Simulation summary

With r2SCAN meta-GGA, we obtain for LiYPt2Ge2 [P-3m1] an ω_p of 5.84 eV, a √⟨v_F²⟩ of 6.84 ×10⁵ m/s, a ρλ of 10.9 ×10⁻¹⁶ Ω m², a minimum plasma frequency of 4.27 eV, a ħω_p (max) of 6.48 eV and a ρλ product along the best axis of 9.54 ×10⁻¹⁶ Ω m².
With r2SCAN meta-GGA, we obtain for FeIr5Al4 [P4/mmm] an ω_p of 3.77 eV, a √⟨v_F²⟩ of 6.13 ×10⁵ m/s, a ρλ of 25.7 ×10⁻¹⁶ Ω m², a minimum plasma frequency of 2.83 eV, a ħω_p (max) of 4.16 eV and a ρλ product along the best axis of 20.2 ×10⁻¹⁶ Ω m².
With r2SCAN meta-GGA, we obtain for Ir1 Pd1 Rh4 [P4/mmm] an ω_p of 7.64 eV, a √⟨v_F²⟩ of 4.67 ×10⁵ m/s, a ρλ of 4.32 ×10⁻¹⁶ Ω m², a minimum plasma frequency of 7.01 eV, a ħω_p (max) of 7.94 eV and a ρλ product along the best axis of 3.99 ×10⁻¹⁶ Ω m².
Calculations on As1 Ge1 Te3 [P21/m] with r2SCAN+rVV10 yield an ω_p of 2.77 eV, a √⟨v_F²⟩ of 4.95 ×10⁵ m/s, a ρλ of 34.2 ×10⁻¹⁶ Ω m², a minimum plasma frequency of 1.77 eV, a ħω_p (max) of 3.73 eV and a ρλ product along the best axis of 20.0 ×10⁻¹⁶ Ω m².
With r2SCAN+rVV10, we obtain for As2 In1 K2 [C2/m] an ω_p of 0.78 eV, a √⟨v_F²⟩ of 1.92 ×10⁵ m/s, a ρλ of 190 ×10⁻¹⁶ Ω m², a minimum plasma frequency of 0.49 eV, a ħω_p (max) of 1.11 eV and a ρλ product along the best axis of 89.0 ×10⁻¹⁶ Ω m².
Calculations on Bi1 Pd6 Sn1 [P4/mmm] with r2SCAN meta-GGA yield an ω_p of 3.51 eV, a √⟨v_F²⟩ of 4.51 ×10⁵ m/s, a ρλ of 19.3 ×10⁻¹⁶ Ω m², a minimum plasma frequency of 3.35 eV, a ħω_p (max) of 3.58 eV and a ρλ product along the best axis of 18.1 ×10⁻¹⁶ Ω m².
Calculations on Ag2 Au3 Ba3 [Cmcm] with r2SCAN meta-GGA yield an ω_p of 2.50 eV, a √⟨v_F²⟩ of 4.23 ×10⁵ m/s, a ρλ of 36.0 ×10⁻¹⁶ Ω m², a minimum plasma frequency of 2.25 eV, a ħω_p (max) of 2.78 eV and a ρλ product along the best axis of 29.5 ×10⁻¹⁶ Ω m².
Calculations on Fe1 Ir1 O6 Zn2 [P21/c] with r2SCAN+U yield an ω_p of 0.36 eV, a √⟨v_F²⟩ of 0.78 ×10⁵ m/s, a ρλ of 326 ×10⁻¹⁶ Ω m², a minimum plasma frequency of 0.32 eV, a ħω_p (max) of 0.40 eV and a ρλ product along the best axis of 247 ×10⁻¹⁶ Ω m².